Simulation summary

face-centered cubic iridium, +1.6% (111) biaxial strain, out-of-plane dimension fixed
functional: r2SCAN meta-GGA
⟨d_NN⟩: 2.734 Å
smallest first-neighbour distance of iridium: 2.734 Å
first-shell Ir bond distance (max.): 2.762 Å

PbGe3Si [Imm2], +3% strain along [010], no Poisson relaxation
functional: r2SCAN meta-GGA
⟨d_NN⟩: 2.531 Å
smallest first-neighbour distance of germanium: 2.492 Å
first-shell Ge bond distance (max.): 2.703 Å

Pb6CdSe7 [I4/mmm], +1% (110) biaxial strain, out-of-plane dimension fixed
functional: HSE06 hybrid DFT
⟨d_NN⟩: 2.916 Å
smallest first-neighbour distance of cadmium: 2.759 Å
first-shell Cd bond distance (max.): 3.101 Å

Y3As2Bi [P-3m1], +1.6% biaxial strain in the (0001) plane, other dimensions held
functional: r2SCAN meta-GGA
⟨d_NN⟩: 2.990 Å
smallest first-neighbour distance of bismuth: 3.151 Å
first-shell Bi bond distance (max.): 3.151 Å

Hf3SnO8 [I-42m], +3.6% (001) biaxial strain, out-of-plane dimension fixed
functional: r2SCAN meta-GGA
⟨d_NN⟩: 2.067 Å
smallest first-neighbour distance of hafnium: 2.100 Å

Zr2PdSb3 [P-4m2], +3% (001) biaxial strain, out-of-plane dimension fixed
functional: r2SCAN meta-GGA
⟨d_NN⟩: 2.986 Å
smallest first-neighbour distance of zirconium: 3.039 Å
first-shell Zr bond distance (max.): 3.149 Å

cadmium cyanamide (CdCN2) [R-3m], applied [11-20]–[1-100] shear of +1.2%
functional: r2SCAN meta-GGA
⟨d_NN⟩: 1.512 Å
smallest first-neighbour distance of nitrogen: 1.228 Å
first-shell N bond distance (max.): 1.228 Å

ZrPtO4 [I4_1md], in the TiPtO4 lattice
functional: r2SCAN meta-GGA
⟨d_NN⟩: 1.936 Å
average distance from the Zr site to its 6 nearest neighbors: 2.012 Å

GaAl2BP4 [P3m1], +1.5% biaxial strain in the (0001) plane, other dimensions held
functional: DFT (PBEsol)
⟨d_NN⟩: 2.231 Å
smallest first-neighbour distance of phosphorus: 1.987 Å
first-shell P bond distance (max.): 2.393 Å

germanium carbide (GeC) [R3m], in the SiC lattice
functional: r2SCAN meta-GGA
⟨d_NN⟩: 1.885 Å
average distance from the Ge site to its 4 nearest neighbors: 1.886 Å

BaSrSbF [P4/nmm], in the BaSrBiF lattice
functional: r2SCAN meta-GGA
⟨d_NN⟩: 3.022 Å
average distance from the Sb site to its 4 nearest neighbors: 3.290 Å

rhombohedral aluminum carbide [R-3m], -1.5% strain along [1-100], no Poisson relaxation
functional: r2SCAN meta-GGA
⟨d_NN⟩: 1.951 Å
smallest first-neighbour distance of carbon: 1.911 Å
first-shell C bond distance (max.): 2.162 Å

LaScP2 [P4/mmm], in the LaYP2 lattice
functional: DFT (PBEsol)
⟨d_NN⟩: 2.896 Å
average distance from the Sc site to its 6 nearest neighbors: 2.901 Å

Pb3Sn2S2Se3 [R3m], -1.5% biaxial strain in the (11-20) plane, other dimensions held
functional: r2SCAN meta-GGA
⟨d_NN⟩: 2.950 Å
smallest first-neighbour distance of selenium: 2.972 Å
first-shell Se bond distance (max.): 3.069 Å

Mg2HfTiO6 [R3], +1.5% strain along [0001], no Poisson relaxation
functional: r2SCAN meta-GGA
⟨d_NN⟩: 1.968 Å
smallest first-neighbour distance of hafnium: 2.000 Å
first-shell Hf bond distance (max.): 2.207 Å

AuPd2Sn2Sb [R-3m], in the AuIn2Sn2Sb lattice
functional: r2SCAN meta-GGA
⟨d_NN⟩: 2.648 Å
average distance from the Pd site to its 8 nearest neighbors: 3.196 Å

D03 Fe3Ga, applied [001]–[110] shear of +2.25%
functional: r2SCAN meta-GGA
⟨d_NN⟩: 2.482 Å
smallest first-neighbour distance of iron: 2.482 Å
first-shell Fe bond distance (max.): 2.536 Å

Ir4GeSi [P4/mmm], in the Ni4GeSi lattice
functional: r2SCAN meta-GGA
⟨d_NN⟩: 2.296 Å
average distance from the Ir site to its 9 nearest neighbors: 2.483 Å

YSeO3F [P2_1/m], +1.5% strain along [100], no Poisson relaxation
functional: r2SCAN meta-GGA
⟨d_NN⟩: 1.869 Å
smallest first-neighbour distance of yttrium: 2.217 Å
first-shell Y bond distance (max.): 2.401 Å

wurtzite aluminum nitride [P6_3mc], applied [0001]–[11-20] shear of +3.38%
functional: r2SCAN meta-GGA
⟨d_NN⟩: 1.882 Å
smallest first-neighbour distance of nitrogen: 1.882 Å
first-shell N bond distance (max.): 1.900 Å

RbGaH [R-3m], on the lattice of KGaH
functional: r2SCAN meta-GGA
remark: doubtful
⟨d_NN⟩: 2.039 Å

Hf2RuCu [Fm-3m], +1.6% strain along [110], no Poisson relaxation
functional: r2SCAN meta-GGA
⟨d_NN⟩: 2.798 Å
smallest first-neighbour distance of hafnium: 2.797 Å
first-shell Hf bond distance (max.): 2.831 Å

NaTlS [P4/nmm], on the lattice of AgTlS
functional: r²SCAN+rVV10
⟨d_NN⟩: 2.860 Å
average distance from the Na site to its 8 nearest neighbors: 2.818 Å

AuBS2 [P2_1], in the AgBS2 lattice
functional: DFT (PBEsol)
⟨d_NN⟩: 1.958 Å
average distance from the Au site to its 5 nearest neighbors: 2.466 Å